Relaxed structures from a DFT study of an O vacancy near the interface of orthorhombic HfO2(100) on amorphous SiO2

They can include metastable forms and reference structures, such as a clean host or a free molecule. Learned potentials proposed many of the starting structures, and made any amorphous part.

A periodic cell (Hf50O173Si37), relaxed in r2SCAN:
260
Lattice="11.2608 0 0 0.0512 11.2991 0 0 0 25.829" pbc="T T T"
O 9.636 7.987 -0.002
O 11.15 10.248 0.038
O 6.681 1.102 0.132
O 2.862 6.029 0.16
O 4.928 7.647 0.212
O 9.256 1.921 0.297
O 0.33 6.767 0.326
O 7.227 8.858 0.27
O 4.786 4.121 0.442
O 2.448 10.923 0.39
Hf 9.063 4.121 0.948
Hf 1.083 4.951 0.943
Hf 2.455 1.833 1.002
Hf 3.538 9.295 1.074
Hf 11.242 8.588 1.179
Hf 6.772 10.71 1.231
Hf 4.603 5.877 1.282
Hf 10.414 0.63 1.435
Hf 5.847 2.797 1.363
Hf 8.188 7.386 1.395
O 8.72 10.733 1.746
O 10.858 3.69 1.84
O 6.549 6.173 1.853
O 1.844 8.427 1.882
O 7.676 3.317 2.422
O 2.017 3.379 2.425
O 5.311 10.047 2.39
O 0.939 1.092 2.461
O 9.886 7.907 2.543
O 8.855 5.593 2.565
O 4.142 7.876 2.636
O 6.384 1.059 2.704
O 3.206 5.559 2.652
O 10.974 10.199 2.663
O 0.716 6.103 2.942
O 5.295 3.983 3.035
O 7.475 8.605 2.999
O 2.999 10.692 2.998
O 9.756 1.62 3.12
Hf 4.562 0.518 3.583
Hf 0.249 2.842 3.61
Hf 7.034 5.1 3.631
Hf 2.406 7.293 3.604
Hf 9.22 9.663 3.699
Hf 7.894 1.817 4.005
Hf 3.421 4.041 3.994
Hf 10.261 6.284 4.006
Hf 5.624 8.557 3.953
Hf 1.24 10.841 3.972
O 3.462 1.949 4.443
O 10.287 4.221 4.512
O 5.787 6.49 4.464
O 1.231 8.747 4.486
O 8.027 11.054 4.495
O 0.488 1.288 5.021
O 7.255 3.564 5.048
O 9.518 8.079 5.037
O 5.028 10.316 5.005
O 2.727 5.8 5.102
O 1.661 3.533 5.205
O 8.424 5.809 5.191
O 3.909 8.048 5.23
O 10.653 10.344 5.238
O 6.141 1.301 5.302
O 9.1 2.017 5.748
O 4.634 4.236 5.716
O 0.159 6.508 5.722
O 6.903 8.788 5.679
O 2.436 11.038 5.71
Hf 0.06 8.603 6.246
Hf 2.279 1.794 6.266
Hf 9.057 4.074 6.274
Hf 4.542 6.318 6.254
Hf 6.806 10.857 6.258
Hf 10.306 0.634 6.594
Hf 5.826 2.869 6.648
Hf 1.35 5.111 6.639
Hf 8.074 7.4 6.575
Hf 3.626 9.638 6.593
O 6.386 6.194 7.094
O 1.9 8.511 7.115
O 8.625 10.778 7.142
O 4.099 1.725 7.169
O 10.885 3.944 7.151
O 0.821 1.128 7.581
O 9.854 7.928 7.619
O 5.384 10.2 7.634
O 7.602 3.422 7.701
O 3.137 5.633 7.673
O 8.741 5.661 7.808
O 4.256 7.938 7.829
O 10.986 10.172 7.792
O 6.489 1.15 7.94
O 1.976 3.371 7.906
O 0.756 6.227 8.337
O 7.489 8.516 8.326
O 9.727 1.727 8.415
O 5.229 3.93 8.417
O 3.057 10.768 8.361
Hf 4.714 0.636 8.931
Hf 0.173 2.872 8.925
Hf 6.914 5.196 8.885
Hf 2.49 7.398 8.851
Hf 9.177 9.702 8.85
Hf 1.208 10.785 9.125
Hf 10.16 6.4 9.158
Hf 7.887 1.916 9.325
Hf 3.404 4.022 9.327
Hf 5.669 8.668 9.27
O 1.198 8.726 9.633
O 5.662 6.567 9.666
O 10.261 4.326 9.803
O 8.209 11.205 9.923
O 3.499 1.945 9.958
O 0.612 1.218 10.091
O 2.709 5.813 10.233
O 9.552 8.14 10.207
O 5.118 10.428 10.232
O 10.652 10.342 10.326
O 7.26 3.701 10.386
O 8.367 5.953 10.367
O 3.857 8.164 10.505
O 6.141 1.449 10.59
O 1.582 3.529 10.596
O 6.953 8.91 10.946
O 4.617 4.281 11.038
O 11.248 6.541 10.999
O 9.097 2.194 11.134
O 2.24 10.81 11.096
Hf 4.437 6.378 11.416
Hf 0.123 8.637 11.409
Hf 2.16 1.55 11.486
Hf 9 4.26 11.466
Hf 6.704 10.922 11.634
Hf 9.955 0.411 11.651
Hf 1.223 5.258 11.826
Hf 8.203 7.535 11.816
Hf 5.887 3.039 12.084
O 6.355 6.326 12.133
O 1.814 8.207 12.272
Hf 3.34 9.473 12.269
O 10.809 3.979 12.486
O 8.44 11.026 12.548
O 0.282 1.476 12.598
O 3.003 5.788 12.805
O 3.471 1.001 12.921
O 9.869 8.159 12.858
O 10.975 10.289 12.902
O 8.761 5.785 12.953
O 5.17 10.345 13.048
O 6.087 1.256 13.098
O 4.601 7.715 13.137
O 1.899 3.271 13.229
O 7.459 3.78 13.198
Si 0.283 2.872 13.39
Si 6.082 7.194 13.547
O 7.275 8.235 13.526
O 4.542 3.411 13.571
Si 4.785 0.503 13.747
O 0.793 5.837 13.754
Si 10.321 9.258 13.988
Si 7.806 5.129 14.117
O 2.722 9.85 14.143
Si 2.276 6.107 14.295
Si 3.159 3.495 14.359
O 6.468 5.975 14.594
O 0.327 8.701 14.807
O 11.013 2.699 14.856
O 9.194 9.606 15.097
O 2.881 4.869 15.153
O 2.557 7.422 15.163
Si 1.901 8.909 15.15
O 4.752 0.666 15.376
O 2.842 2.331 15.446
O 8.703 4.967 15.449
O 0.405 0.3 15.95
Si 11.051 1.769 16.177
Si 4.085 1.817 16.341
O 9.5 7.349 16.408
O 5.031 3.145 16.509
O 9.499 1.565 16.583
Si 9.206 8.941 16.59
Si 9.402 5.762 16.687
O 1.831 9.515 16.673
O 10.802 5.017 17.029
Si 0.599 10.462 17.123
O 0.577 2.63 17.297
O 7.478 3.079 17.273
O 7.781 9.149 17.388
O 10.447 9.666 17.369
Si 6.017 3.577 17.716
Si 8.676 2.175 17.827
O 3.663 1.386 17.855
Si 11.07 3.812 18.096
O 6.072 5.151 18.123
O 8.613 5.559 18.067
O 0.931 11.292 18.478
O 8.035 0.959 18.662
O 9.713 3.102 18.674
Si 7.08 8.906 18.858
O 5.552 2.739 19.018
Si 7.323 5.801 18.968
O 5.468 9.059 19.152
Si 4.245 1.84 19.321
O 0.699 4.321 19.318
O 7.306 7.372 19.257
O 1.325 6.888 19.681
O 7.815 9.923 19.879
Si 0.361 10.936 19.948
Si 8.442 0.082 19.951
O 10.073 11.27 20.038
O 4.703 0.527 20.119
O 0.562 9.354 20.066
O 3.298 2.649 20.383
O 7.472 5.064 20.392
Si 1.18 5.424 20.363
O 3.1 8.745 20.412
Si 1.571 8.227 20.565
Si 4.712 8.784 20.583
O 2.627 5.074 20.96
O 1.03 0.466 21.12
O 5.091 4.354 21.168
O 7.979 0.877 21.254
O 5.201 7.421 21.314
Si 3.588 3.887 21.43
O 0.17 5.524 21.631
Si 4.708 0.17 21.703
Si 6.59 4.619 21.666
O 5.125 9.907 21.683
O 1.089 7.929 22.089
O 7.244 3.268 22.237
O 3.287 0.388 22.382
Si 7.245 1.675 22.409
O 5.744 1.093 22.529
Si 1.72 0.658 22.553
O 6.494 5.759 22.816
Si 0.45 6.61 22.807
Si 5.461 7.011 22.864
O 3.45 3.647 23.037
O 1.465 2.134 23.169
O 4.074 6.689 23.617
O 10.35 6.764 23.657
O 6.175 8.206 23.722
O 1.228 10.895 23.66
O 8.09 1.411 23.769
O 1.605 6.186 23.841
Si 2.582 2.843 24.153
Si 2.809 6.954 24.632
O 3.382 1.744 25.02
O 2.637 8.483 25.129
Si 10.14 6.434 25.246
Si 5.862 8.677 25.217
Si 1.142 11.089 25.246
Si 7.886 1.942 25.255
O 1.91 3.575 25.492
O 10.633 4.779 25.496
O 7.395 3.442 25.606
O 5.185 10.104 25.587
O 0.607 1.258 25.779
O 8.595 5.892 25.792

A periodic cell (Hf50O173Si37, charge +1, net moment 1 μB), relaxed in r2SCAN:
260
Lattice="11.2608 0 0 0.0512 11.2991 0 0 0 25.829" pbc="T T T"
O 0.671 1.126 0.007
O 2.956 6.01 0.046
O 5.049 7.59 0.146
O 9.707 7.928 0.081
O 6.716 1.068 0.209
O 7.314 8.905 0.172
O 11.194 10.106 0.192
O 9.307 1.929 0.268
O 4.926 4.224 0.318
O 0.435 6.739 0.265
O 2.519 10.772 0.289
Hf 1.205 4.892 0.788
Hf 3.588 9.094 0.817
Hf 9.094 4.159 0.933
Hf 5.882 2.853 1.247
Hf 2.416 1.459 1.276
Hf 4.567 5.849 1.323
Hf 8.127 7.394 1.337
Hf 6.688 10.621 1.301
Hf 10.329 0.546 1.4
Hf 11.253 8.392 1.398
O 8.64 10.805 1.794
O 10.922 3.898 1.884
O 6.519 6.233 1.871
O 1.93 8.675 1.911
O 7.567 3.389 2.372
O 5.063 10.138 2.383
O 0.673 1.109 2.487
O 2.064 3.184 2.451
O 2.854 5.55 2.482
O 8.82 5.606 2.555
O 4.154 7.775 2.561
O 9.634 7.975 2.595
O 6.257 1.149 2.709
O 10.894 10.166 2.74
O 7.293 8.842 2.837
O 2.83 0.119 2.884
O 5.152 4.186 2.903
O 0.541 6.688 2.922
O 9.651 1.747 3.06
Hf 0.158 2.89 3.596
Hf 6.982 5.157 3.613
Hf 2.375 7.4 3.592
Hf 9.124 9.727 3.717
Hf 4.6 0.606 3.765
Hf 5.558 8.601 3.922
Hf 7.846 1.877 3.988
Hf 3.338 4.13 3.967
Hf 10.153 6.376 4.033
Hf 1.158 10.936 4.001
O 3.576 2.141 4.546
O 10.267 4.322 4.515
O 5.764 6.572 4.453
O 1.304 8.911 4.532
O 7.959 11.146 4.498
O 0.457 1.352 5.032
O 7.193 3.606 5.004
O 2.692 5.877 5.029
O 4.992 10.35 5.008
O 9.473 8.15 5.059
O 1.602 3.608 5.178
O 8.349 5.87 5.192
O 3.866 8.12 5.203
O 6.089 1.337 5.338
O 10.609 10.42 5.254
O 6.897 8.852 5.612
O 2.492 11.164 5.638
O 9.074 2.088 5.718
O 4.618 4.35 5.685
O 0.134 6.599 5.705
Hf 4.509 6.387 6.245
Hf 2.256 1.894 6.27
Hf 9.011 4.13 6.274
Hf 11.285 8.678 6.257
Hf 6.788 10.901 6.294
Hf 10.269 0.712 6.617
Hf 5.754 2.947 6.644
Hf 1.294 5.184 6.627
Hf 8.025 7.465 6.594
Hf 3.569 9.698 6.607
O 10.841 4.012 7.144
O 6.342 6.276 7.098
O 1.859 8.592 7.126
O 8.601 10.846 7.145
O 4.056 1.812 7.208
O 0.803 1.186 7.574
O 3.083 5.71 7.628
O 9.823 7.986 7.622
O 5.337 10.252 7.622
O 7.548 3.48 7.671
O 8.699 5.718 7.803
O 4.214 7.998 7.822
O 10.951 10.236 7.797
O 6.453 1.201 7.945
O 1.936 3.443 7.895
O 0.718 6.284 8.326
O 7.445 8.601 8.298
O 3.019 10.832 8.345
O 9.693 1.796 8.402
O 5.184 4.005 8.403
Hf 4.686 0.69 8.943
Hf 0.15 2.928 8.931
Hf 6.88 5.246 8.889
Hf 2.459 7.442 8.858
Hf 9.152 9.752 8.864
Hf 1.178 10.835 9.135
Hf 10.127 6.447 9.163
Hf 7.852 1.962 9.327
Hf 3.371 4.059 9.343
Hf 5.629 8.713 9.28
O 1.165 8.773 9.627
O 5.635 6.62 9.665
O 10.232 4.372 9.798
O 8.178 11.254 9.918
O 3.469 1.993 9.971
O 0.583 1.27 10.086
O 2.685 5.853 10.222
O 9.518 8.186 10.203
O 5.084 10.472 10.226
O 10.621 10.39 10.33
O 7.234 3.742 10.367
O 8.337 5.995 10.364
O 3.829 8.205 10.504
O 6.109 1.491 10.59
O 1.553 3.575 10.597
O 6.929 8.949 10.933
O 4.595 4.32 11.035
O 11.222 6.581 10.991
O 9.067 2.231 11.129
O 2.201 10.846 11.094
Hf 4.409 6.417 11.424
Hf 0.099 8.678 11.41
Hf 2.129 1.583 11.501
Hf 8.972 4.296 11.466
Hf 6.673 10.957 11.636
Hf 9.923 0.448 11.665
Hf 1.19 5.301 11.838
Hf 8.176 7.572 11.823
Hf 5.857 3.071 12.096
O 6.328 6.355 12.133
O 1.789 8.231 12.262
Hf 3.306 9.51 12.284
O 10.786 4.01 12.486
O 8.408 11.057 12.548
O 0.253 1.509 12.593
O 2.978 5.813 12.806
O 9.855 8.181 12.85
O 3.44 1.002 12.921
O 8.738 5.816 12.947
O 10.95 10.315 12.903
O 5.151 10.361 13.037
O 6.05 1.28 13.098
O 4.578 7.738 13.144
O 1.88 3.283 13.237
O 7.44 3.809 13.182
Si 0.259 2.902 13.395
O 7.247 8.267 13.519
O 4.515 3.428 13.572
Si 6.061 7.217 13.554
Si 4.757 0.51 13.751
O 0.775 5.855 13.766
Si 10.315 9.271 13.99
Si 7.798 5.149 14.118
O 2.705 9.863 14.156
Si 2.26 6.121 14.308
Si 3.14 3.5 14.377
O 6.466 6.002 14.597
O 0.324 8.713 14.801
O 10.995 2.707 14.857
O 9.182 9.591 15.093
O 2.864 4.879 15.159
O 2.548 7.436 15.172
Si 1.89 8.922 15.173
O 4.717 0.637 15.377
O 8.714 4.946 15.427
O 2.842 2.335 15.462
O 0.416 0.294 15.94
Si 11.07 1.767 16.172
Si 4.066 1.779 16.365
O 9.527 7.318 16.398
O 9.529 1.555 16.6
O 5.054 3.067 16.551
Si 9.216 8.908 16.578
Si 9.423 5.73 16.673
O 1.816 9.523 16.695
O 10.828 5.001 17.032
Si 0.577 10.472 17.135
O 0.622 2.628 17.27
O 7.498 2.971 17.373
O 7.785 9.09 17.355
O 10.434 9.658 17.363
Si 6.028 3.462 17.781
O 3.627 1.331 17.871
Si 8.748 2.12 17.89
O 8.608 5.485 18.025
Si 11.124 3.797 18.095
O 6.065 5.041 18.162
O 0.796 0.034 18.488
O 8.217 0.864 18.737
O 9.783 3.08 18.7
Si 7.13 8.824 18.832
Si 7.337 5.713 18.953
O 5.551 2.595 19.065
O 5.525 9.009 19.118
O 7.329 7.285 19.225
O 0.783 4.287 19.304
Si 4.214 1.732 19.355
O 1.54 6.792 19.706
O 0.726 9.271 19.909
O 7.907 9.798 19.86
Si 0.432 10.845 19.975
Si 8.586 11.246 20.02
O 4.59 0.389 20.15
O 10.15 11.097 20.262
O 3.313 2.553 20.444
O 7.513 4.96 20.366
Si 1.248 5.353 20.393
Si 1.689 8.17 20.541
O 3.213 8.708 20.483
Si 4.827 8.718 20.569
O 1.181 0.308 21.148
O 2.598 4.914 21.138
O 5.117 4.282 21.196
O 5.328 7.332 21.249
O 7.965 0.707 21.302
Si 3.637 3.759 21.512
Si 6.641 4.513 21.643
O 0.138 5.557 21.567
Si 4.736 0.034 21.729
O 5.313 9.819 21.664
O 1.099 7.944 22.044
O 7.297 3.158 22.206
Si 7.245 1.571 22.412
O 3.359 0.06 22.54
O 5.719 1.05 22.513
Si 1.802 0.435 22.622
O 6.604 5.666 22.787
Si 0.45 6.623 22.751
Si 5.574 6.913 22.793
O 3.597 3.438 23.111
O 1.646 1.893 23.289
O 4.165 6.576 23.499
O 1.636 6.135 23.73
O 10.384 6.8 23.652
O 6.262 8.126 23.654
O 1.148 10.719 23.692
O 8.061 1.312 23.796
Si 2.683 2.724 24.258
Si 2.888 6.84 24.467
O 2.749 8.383 24.946
Si 5.962 8.639 25.127
Si 10.182 6.43 25.23
Si 7.91 1.886 25.266
O 1.821 3.649 25.283
Si 1.12 10.931 25.277
O 3.47 1.833 25.376
O 10.612 4.782 25.456
O 5.239 10.048 25.533
O 7.418 3.398 25.585
O 8.581 5.896 25.767

A periodic cell (Hf50O173Si37, charge +2), relaxed in r2SCAN:
260
Lattice="11.2608 0 0 0.0512 11.2991 0 0 0 25.829" pbc="T T T"
O 2.948 5.929 0.015
O 9.702 7.913 0.074
O 6.749 1.051 0.17
O 9.313 1.937 0.233
O 5.105 4.452 0.158
O 4.976 7.638 0.154
O 7.269 8.924 0.173
O 11.153 10.097 0.197
O 2.493 10.861 0.18
O 0.429 6.722 0.306
Hf 1.217 4.875 0.778
Hf 3.527 9.144 0.805
Hf 9.096 4.133 0.926
Hf 5.833 2.911 0.998
Hf 2.203 1.537 1.182
Hf 4.531 5.894 1.34
Hf 8.101 7.398 1.303
Hf 6.604 10.637 1.309
Hf 10.238 0.525 1.399
Hf 11.222 8.384 1.423
O 8.549 10.852 1.806
O 10.934 3.922 1.882
O 6.485 6.295 1.875
O 1.888 8.816 1.954
O 7.486 3.386 2.273
O 2.741 5.564 2.449
O 4.987 10.119 2.405
O 0.586 1.11 2.456
O 2.047 3.159 2.47
O 8.789 5.585 2.538
O 4.087 7.767 2.545
O 5.954 1.249 2.597
O 9.565 7.982 2.586
O 2.829 0.306 2.748
O 10.815 10.168 2.739
O 5.048 4.211 2.768
O 7.247 8.865 2.808
O 0.49 6.792 2.935
O 9.58 1.798 3.021
Hf 0.101 2.899 3.612
Hf 6.941 5.15 3.561
Hf 2.336 7.429 3.607
Hf 9.053 9.72 3.728
Hf 4.502 0.57 3.85
Hf 7.747 1.888 3.919
Hf 5.536 8.58 3.906
Hf 3.297 4.16 3.955
Hf 10.105 6.391 4.031
Hf 1.127 10.94 3.96
O 5.719 6.554 4.421
O 7.867 11.171 4.424
O 3.569 2.195 4.537
O 10.244 4.342 4.499
O 1.295 8.956 4.545
O 7.143 3.601 4.941
O 0.451 1.344 4.997
O 2.657 5.895 5.013
O 5.002 10.315 5.027
O 9.454 8.158 5.057
O 1.562 3.621 5.165
O 8.306 5.87 5.165
O 3.84 8.122 5.191
O 10.589 10.44 5.229
O 6.048 1.337 5.314
O 2.575 11.203 5.505
O 9.033 2.091 5.645
O 6.909 8.851 5.57
O 4.595 4.369 5.651
O 0.109 6.615 5.687
Hf 4.484 6.393 6.24
Hf 2.236 1.917 6.253
Hf 8.977 4.128 6.253
Hf 11.256 8.696 6.258
Hf 6.762 10.905 6.286
Hf 10.232 0.731 6.596
Hf 5.717 2.957 6.625
Hf 1.26 5.2 6.622
Hf 8.004 7.465 6.593
Hf 3.551 9.701 6.605
O 10.807 4.016 7.119
O 6.318 6.289 7.082
O 1.834 8.617 7.116
O 8.585 10.846 7.101
O 4.032 1.824 7.189
O 0.784 1.185 7.532
O 7.515 3.486 7.631
O 3.056 5.722 7.609
O 9.803 7.991 7.614
O 5.319 10.257 7.615
O 8.678 5.72 7.788
O 4.191 8.011 7.809
O 10.922 10.253 7.783
O 6.43 1.21 7.919
O 1.91 3.454 7.878
O 0.695 6.295 8.312
O 7.423 8.614 8.275
O 2.99 10.859 8.3
O 9.667 1.81 8.364
O 5.159 4.016 8.379
Hf 4.672 0.698 8.934
Hf 0.13 2.937 8.919
Hf 6.861 5.249 8.88
Hf 2.442 7.448 8.856
Hf 9.129 9.76 8.857
Hf 1.158 10.842 9.123
Hf 10.105 6.454 9.16
Hf 7.831 1.964 9.316
Hf 3.351 4.063 9.343
Hf 5.613 8.719 9.281
O 1.148 8.785 9.613
O 5.622 6.626 9.65
O 10.222 4.38 9.786
O 8.146 11.259 9.881
O 3.454 2 9.954
O 0.57 1.281 10.062
O 2.671 5.861 10.21
O 9.501 8.198 10.193
O 5.059 10.482 10.216
O 7.226 3.746 10.346
O 10.603 10.403 10.321
O 8.324 6 10.355
O 3.815 8.21 10.491
O 6.093 1.498 10.576
O 1.54 3.582 10.585
O 6.913 8.956 10.919
O 4.584 4.325 11.021
O 11.211 6.591 10.979
O 9.062 2.232 11.103
O 2.189 10.855 11.078
Hf 4.398 6.425 11.418
Hf 0.087 8.689 11.404
Hf 2.123 1.586 11.493
Hf 8.962 4.299 11.459
Hf 6.653 10.964 11.63
Hf 9.923 0.458 11.666
Hf 1.177 5.311 11.836
Hf 8.169 7.58 11.823
Hf 5.847 3.08 12.098
O 6.318 6.363 12.123
O 1.777 8.246 12.252
Hf 3.294 9.521 12.293
O 10.779 4.012 12.486
O 8.395 11.064 12.523
O 0.252 1.52 12.582
O 2.968 5.827 12.795
O 9.855 8.188 12.847
O 3.431 1.005 12.918
O 8.734 5.824 12.938
O 10.945 10.323 12.9
O 5.144 10.372 13.038
O 6.038 1.288 13.09
O 4.571 7.749 13.133
O 1.892 3.289 13.226
O 7.441 3.817 13.168
Si 0.271 2.911 13.392
Si 6.054 7.224 13.548
O 7.239 8.277 13.507
O 4.518 3.441 13.571
Si 4.748 0.52 13.76
O 0.77 5.865 13.76
Si 10.327 9.271 13.993
Si 7.801 5.154 14.116
O 2.704 9.873 14.163
Si 2.257 6.133 14.303
Si 3.143 3.51 14.38
O 6.468 6.009 14.588
O 0.338 8.721 14.802
O 11.061 2.707 14.868
O 9.204 9.582 15.106
O 2.863 4.892 15.151
O 2.554 7.445 15.168
Si 1.899 8.932 15.191
O 4.713 0.652 15.386
O 8.717 4.942 15.422
O 2.862 2.358 15.482
O 0.449 0.294 15.998
Si 11.12 1.777 16.19
Si 4.077 1.791 16.395
O 9.571 7.296 16.401
O 9.568 1.606 16.586
O 5.089 3.056 16.6
Si 9.261 8.885 16.584
Si 9.446 5.708 16.673
O 1.832 9.518 16.72
O 10.853 4.979 17.022
Si 0.602 10.467 17.19
O 0.675 2.626 17.295
O 7.827 9.049 17.349
O 10.465 9.638 17.392
O 7.524 2.933 17.452
Si 6.056 3.434 17.842
O 3.626 1.354 17.909
Si 8.812 2.11 17.914
O 8.638 5.447 18.027
Si 11.17 3.8 18.106
O 6.103 5.013 18.229
O 0.81 0.009 18.562
O 8.363 0.804 18.727
O 9.841 3.075 18.73
Si 7.217 8.784 18.837
Si 7.393 5.683 18.991
O 5.565 2.565 19.124
O 5.607 8.95 19.093
O 0.841 4.316 19.298
O 7.425 7.254 19.264
Si 4.226 1.705 19.404
O 1.638 6.796 19.774
O 8.02 9.752 19.85
Si 8.662 11.212 20.038
O 0.824 9.311 20.082
Si 0.5 10.882 20.085
O 4.574 0.327 20.153
O 7.564 4.942 20.418
Si 1.287 5.35 20.423
O 10.214 11.114 20.411
O 3.318 8.697 20.516
Si 4.933 8.664 20.55
O 3.379 2.502 20.57
Si 1.796 8.167 20.623
O 1.267 0.417 21.224
O 7.897 0.686 21.244
O 5.129 4.324 21.202
O 2.572 4.839 21.248
O 5.386 7.273 21.251
Si 3.689 3.751 21.587
O 0.137 5.573 21.556
O 5.511 9.769 21.598
Si 6.658 4.508 21.674
Si 4.846 11.219 21.708
O 1.238 7.886 22.135
O 7.251 3.122 22.233
Si 7.22 1.529 22.391
O 5.687 1.003 22.529
O 3.472 11.007 22.517
Si 1.951 0.316 22.682
O 6.598 5.637 22.847
Si 0.473 6.59 22.771
Si 5.573 6.888 22.81
O 3.752 3.496 23.23
O 4.126 6.609 23.478
O 2.136 1.651 23.586
O 8.082 1.251 23.748
O 10.405 6.8 23.662
O 6.235 8.114 23.675
O 1.073 10.684 23.656
O 1.608 6.028 23.786
Si 3.049 2.692 24.447
Si 2.859 6.808 24.467
O 2.659 8.335 24.997
Si 5.916 8.659 25.13
Si 7.935 1.851 25.208
Si 10.199 6.411 25.233
Si 1.043 10.918 25.237
O 10.654 4.751 25.431
O 1.982 3.388 25.502
O 7.43 3.371 25.484
O 5.192 10.075 25.531
O 3.943 2.004 25.727
O 0.564 1.116 25.798
O 8.607 5.863 25.767
